DFT results

Crystal, System, Theory, Remark, Result
amorphous HfO2 with 6.7 OH per nm², "reaction O-H* + Hf(MeCp)2Me(OMe) → O-Hf(MeCp)2(OMe)* + CH4 (Hf(MeCp)2Me(OMe) = methoxo(methyl)bis(methylcyclopentadienyl)hafnium) at a full inhibitor layer of acetylacetone (enol) (bound by Hacac + OH* → C5H7O2* + H2O; 3.3 per nm²), 1.19 nm² cell", ωB97M-V//r2SCAN+rVV10, "not checked against measurements; a higher saddle may lie on the way; a spectator ligand has slipped on or left its metal; a surface atom is drawn up, over an unknown barrier; an unconfirmed saddle; one patch of a glass that a learned potential made", "ΔETS (vs. separated reactants) 2.18 eV; transition-state energy relative to the adsorbed state 3.04 eV; change in transition-state energy due to the inhibitor (inhibited − uninhibited, most favorable site on each) 2.67 eV"
pristine Ru(0001), "reaction RuCp2 → C10H9Ru* + H* (by C-H scission; RuCp2 = bis(cyclopentadienyl)ruthenium) at a full inhibitor layer of aniline (bound by aniline → C6H6N* + ½ H2; 1.9 per nm²), 1.57 nm² supercell", optB88-vdW//r2SCAN+rVV10, not checked against measurements, "ΔETS (vs. separated reactants) -0.29 eV; transition-state energy relative to the adsorbed state 0.68 eV; change in transition-state energy due to the inhibitor (inhibited − uninhibited, most favorable site on each) 1.27 eV; reaction energy from the separated reactants to the adsorbed products -1.00 eV"
pristine W(110), "reaction Ru(acac)2(CO)2 → Ru(acac)(CO)2* + acac* (Ru(acac)2(CO)2 = bis(acetylacetonato)dicarbonylruthenium), 1.48 nm² supercell", optB88-vdW//r2SCAN+rVV10, r2SCAN+rVV10 missed its lab check on barriers; crowded by its periodic images; the saddle covers only part of the step, ΔETS (vs. separated reactants) -4.79 eV
amorphous SiO2 with 4.1×10¹⁴ OH/cm², "reaction O-H* + AlMe2(OiPr) → O-AlMe(OiPr)* + CH4 (AlMe2(OiPr) = isopropoxodimethylaluminium) at a full inhibitor layer of bis(dimethylamino)dimethylsilane (bound by SiMe2(NMe2)2 + H* → SiC4H12N* + C2H7N; 2.1 per nm²), less one molecule per cell,, 1.45 nm² supercell", optB88-vdW//r2SCAN+rVV10, not checked against measurements; one patch of a glass that a learned potential made; the reference layer relaxed to a lower form; the slab has a lower form, "ΔETS (vs. separated reactants) -0.41 eV; transition-state energy relative to the adsorbed state 1.28 eV; change in transition-state energy due to the inhibitor (inhibited − uninhibited, most favorable site on each) 0.73 eV; reaction energy from the separated reactants to the adsorbed products -1.97 eV; net reaction energy with reactants and products at infinite separation -1.84 eV"
clean TiN(100), "reaction MoCp2H2 → MoH2(C5H5)* + C5H5* (MoCp2H2 = bis(cyclopentadienyl)dihydridomolybdenum), 1.16 nm² supercell", rev-vdW-DF2//r2SCAN+rVV10, r2SCAN+rVV10 missed its lab check on barriers; a higher saddle may lie on the way; crowded by its periodic images, ΔETS (vs. separated reactants) -1.67 eV
"amorphous Si3N4, surface groups: 4.3 NH2/nm² + 4.3 NH/nm²", "reaction N-[C2H6ClSi]* + HfCl4 → N-HfCl3* + [C2H6ClSi]Cl at a full inhibitor layer of dichlorodimethylsilane (bound by SiMe2Cl2 + H* → SiC2H6Cl* + HCl; 2.6 per nm²), 1.16 nm² supercell", HSE06-D3(BJ)//r2SCAN+rVV10, not checked against measurements; a higher saddle may lie on the way; its edge-sharing tetrahedra may be unusually reactive; one patch of a glass that a learned potential made; the slab has a lower form, ΔETS (vs. separated reactants) 2.29 eV; transition-state energy relative to the adsorbed state 3.04 eV
amorphous Al2O3 with 7.2×10¹⁴ OH/cm², "reaction [C6H6N]* + W(CO)6 → [C6H6N]W(CO)5* + CO at a full inhibitor layer of aniline (bound by aniline + OH* → C6H6N* + H2O; 4.5 per nm²), 1.11 nm² supercell", r2SCAN+rVV10, "not checked against measurements; a structure isn't fully relaxed; from a constrained structure, not a true saddle; one patch of a glass that a learned potential made; the slab has a lower form", ΔETS (vs. separated reactants) 4.48 eV; transition-state energy relative to the adsorbed state 4.83 eV
amorphous Ta2O5 with 4.7×10¹⁴ OH/cm², "reaction [C2H3O2]H* + Ru(EtCp)2 → [C2H3O2]Ru(EtCp)* + EtCpH (Ru(EtCp)2 = bis(ethylcyclopentadienyl)ruthenium) at a full inhibitor layer of acetic acid (bound by AcOH + OH* → C2H3O2* + H2O; 3.9 per nm²), less one molecule per cell,, 1.27 nm² supercell", r2SCAN+rVV10, "not checked against measurements; from a constrained structure, not a true saddle; one patch of a glass that a learned potential made; the slab has a lower form", ΔETS (vs. separated reactants) 0.97 eV; transition-state energy relative to the adsorbed state 2.39 eV